Calculated properties

* O vacancy with added F near the amorphous HfO2/amorphous SiO2 interface, 5.5 Å into the amorphous HfO2 from interface 1: DFT (r2SCAN) (remark: one site in one model; shallow levels aren't counted) most stable charge state over the full EF range of the a-HfO2 bandgap 1 e